Formula & Space group & Case & observed & Functional & Remark & E_f [eV atom⁻¹] \\
\hline
Sc2GeSiO7 & Cm & - & - & DFT-PBE & - & -2.84 \\
C54 TiSi₂ & - & - & formation enthalpy -42.9 kcal/mol (orthorhombic) & DFT-PBEsol & - & -0.66 \\
monoclinic CsK₃Se₂S₄ & Cm, #8 & - & - & DFT-PBEsol & - & -0.84 \\
ZrTi3O8 & C2/m & - & - & MACE-MPA-0 (machine-learned potential) & - & -3.23 \\
In₂AlSe₃ & - & 2D slab & - & PET-MAD-S 1.6 (machine-learned potential) & - & -0.72 \\
rhombohedral BiSbSTe₂ & R3m, #160 & 2D slab, layer number N = 1 & - & PET-OMAD-S+D3(BJ) (machine-learned potential) & - & -0.15 \\
monoclinic SnGe₂Si₁₁C₂ & Cm, #8 & - & - & optB88-vdW & doubtful: it includes the strain energy of another functional's geometry & 0.30 \\
cubic Nb₆HgSn & Pm3̄, #200 & - & - & DFT-PBE & - & 0.00 \\
monoclinic Hf₄GeSiN₈ & C2/m, #12 & - & - & SevenNet-l3i5 (machine-learned potential) & - & -1.13 \\
tetragonal ordered Hf₀.₈Zr₀.₂N & I4/mmm, #139 & - & - & PET-OMat-S (machine-learned potential) & - & -1.81 \\
hexagonal ZrSe₂ & P6₃/mmc, #194 & - & - & DFT (LDA) & doubtful: it includes the strain energy of another functional's geometry & -1.20 \\
trigonal La₂O₂Se & P3̄m1, #164 & - & - & DFT-PBEsol & - & -3.17 \\
monoclinic ordered Hf₀.₈Ti₀.₂S₂ & C2/m, #12 & - & - & DFT (LDA) & doubtful: it includes the strain energy of another functional's geometry & -1.73 \\
monoclinic BaPbBiSbS₆ & Cm, #8 & - & - & AM05 & doubtful: it includes the strain energy of another functional's geometry & -0.53 \\
orthorhombic Y₃TaO₇ & Cmcm, #63 & - & - & DFT-r2SCAN & doubtful: it includes the strain energy of another functional's geometry & -3.76 \\
orthorhombic Ba₂SrHf₃O₉ & Cmmm, #65 & - & - & DFT-r2SCAN & - & -3.74 \\
monoclinic InGaBAl₃P₆ & Cm, #8 & - & - & PBE+D3(BJ) & doubtful: it includes the strain energy of another functional's geometry & -0.32 \\
trigonal ordered Cd₀.₅Hg₀.₅Te & P3m1, #156 & - & - & SCAN & doubtful: it includes the strain energy of another functional's geometry & -0.32 \\
rhombohedral CaNiPI & R3m, #160 & - & - & PBE+D3(BJ) & - & -0.83 \\
orthorhombic Zn₃CdS₂Se₂ & Fmm2, #42 & - & - & PET-OMat-S (machine-learned potential) & - & -0.72 \\
tetragonal Pb₂Cd₂Se₃S & I4/mmm, #139 & - & - & DFT-PBE & doubtful: it includes the strain energy of another functional's geometry & -0.50 \\
monoclinic HfTaS₂Se₂ & P2/m, #10 & - & - & DFT (LDA) & doubtful: it includes the strain energy of another functional's geometry & -1.30 \\
orthorhombic Cs₃KAg₄O₄ & Imm2, #44 & - & - & DFT (LDA) & - & -0.88 \\
rhombohedral Rb₂PtCl₃Br₃ & R3m, #160 & - & - & r2SCAN+D3(BJ) & doubtful: it includes the strain energy of another functional's geometry & -1.44 \\